Formula  Method  Al-F distance to the leaving ligand in the reactant [Å]  Total Wiberg-Mayer bond order to the leaving ligand  Relaxed force constant of the bond that breaks [N/m]  Bader charge on the leaving ligand in the reactant [e]  Electronic dissociation energy to unrelaxed fragments [kJ/mol]
the gas-phase reaction AlF(OH)2 → Al(OH)2 + F  PBE0-D3(BJ)  1.642  0.65  473  -0.87  636
gas-phase reaction AlMeF2 → AlMeF + F  PBE0-D3(BJ)  1.644  0.66  465  -0.88  644